Calculated properties

Crystal  Space group  System  Theory  Remark  Result
tetragonal Hg2Cd2ZnTe5  #119  p-type transport  r²SCAN+SOC  The undoped crystal's own electrons and holes change the coefficient by 10 μV/K or more up to 10¹⁹ per cm³ at 600 K and up to 10¹⁹ at 900 K, and the second set's often at heavier doping and lower temperature too. Those values, of which some even have their sign reversed, hang on the gap, and on giving electrons and holes the same relaxation time. r2SCAN usually makes a gap too narrow. HSE06 gives these bands a gap of 0.60 eV  thermopower at 900 K for a doping level of 1e+18 cm⁻³ -112 μV/K; thermopower at 900 K for a doping level of 1e+19 cm⁻³ 206 μV/K; thermopower at 900 K for a doping level of 1e+20 cm⁻³ 211 μV/K; thermopower at 900 K for a doping level of 1e+21 cm⁻³ 82 μV/K
TaPt3  Pmmn  -  r2SCAN meta-GGA  -  ρ (I ∥ a) at 300 K 25 uOhm cm; b-axis resistivity at 300 K 28 uOhm cm; resistivity ρc at T = 300 K 67 uOhm cm
rhombohedral Ba2PrSbO6  #148  p-type transport  HSE06 hybrid DFT  -  thermopower at 600 K for a doping level of 1e+18 cm⁻³ 840 μV/K; thermopower at 600 K for a doping level of 1e+19 cm⁻³ 642 μV/K; thermopower at 600 K for a doping level of 1e+20 cm⁻³ 444 μV/K; thermopower at 600 K for a doping level of 1e+21 cm⁻³ 246 μV/K
cubic SrSnO3  -  -  HSE06 hybrid DFT  -  high-frequency relative permittivity 3.71; refr. index 1.93; linear birefringence 0.000; R (below Eg) 0.100; electronic polarisability 7.59 Å³ per formula unit
hexagonal Y3Ir2AuIn3  #189  -  r2SCAN meta-GGA  -  phonon energy ħω below which 50% of the resistivity ρ(77 K) arises 10 meV
monoclinic MnTe2S6  #12  at 300 K  r²SCAN+rVV10  -  frequency ω at which the normalized cumulative κL of 100 nm grains reaches 50% 59 cm-1; frequency ω at which the normalized cumulative κL of 100 nm grains reaches 90% 136 cm-1
orthorhombic TaCrP  #62  -  r2SCAN meta-GGA  -  vibrational free energy at 50 K 47 meV atom⁻¹; vibrational free energy at 100 K 45 meV atom⁻¹; vibrational free energy at 200 K 33 meV atom⁻¹; vibrational free energy at 298 K 12 meV atom⁻¹; vibrational free energy at 600 K -93 meV atom⁻¹; vibrational free energy at 1000 K -290 meV atom⁻¹
orthorhombic Cu2CdSnTe2S2  #42  electron transport  HSE06+SOC  -  peak τ-scaled power factor σS²/τ at 300 K under the constraint abs(S) ≥ 100 μV K⁻¹ 2.8 ×10¹⁰ W/(m K² s)
orthorhombic AgInS2  #33  p-type transport  r²SCAN+SOC  The undoped crystal's own electrons and holes change the coefficient by 10 μV/K or more up to 10¹⁸ per cm³ at 900 K, and the second set's often at heavier doping and lower temperature too. Those values hang on the gap, and on giving electrons and holes the same relaxation time. r2SCAN usually makes a gap too narrow. HSE06 gives these bands a gap of 1.61 eV  thermopower at 600 K for a doping level of 1e+18 cm⁻³ 675 μV/K; thermopower at 600 K for a doping level of 1e+19 cm⁻³ 478 μV/K; thermopower at 600 K for a doping level of 1e+20 cm⁻³ 288 μV/K; thermopower at 600 K for a doping level of 1e+21 cm⁻³ 126 μV/K
orthorhombic DyOsB2  #62  -  r2SCAN meta-GGA  -  resistivity temperature coefficient α at 300 K 0.42 % per K; ρ(77 K) 22 uOhm cm; resistivity of a 8 nm nanowire along the most favorable of the three axes at 300 K 160 uOhm cm; current-weighted average electron MFP ⟨ℓ⟩ at 300 K 2.3 nm; Drude scattering time τ at 300 K 8.3 fs; electronic contribution to the thermal conductivity at 300 K (Wiedemann–Franz law) 4.5 W/(m K)
rhombohedral ordered In1.5Al0.5O3  #148  at 600 K  r2SCAN meta-GGA  -  size of cubic forces relative to harmonic forces in per cent for classical thermal motion 20; percentage contribution of four-phonon processes to the scattering of heat-carrying phonons 6; percentage contribution of tunneling to thermal conductivity 12
CdAlIO6  P-31c  -  r2SCAN meta-GGA  -  mean on-site interatomic force constant (IFC) for Cd 115 N/m; mean on-site interatomic force constant (IFC) for Al 324 N/m; mean on-site interatomic force constant (IFC) for I 927 N/m; mean on-site interatomic force constant (IFC) for O 261 N/m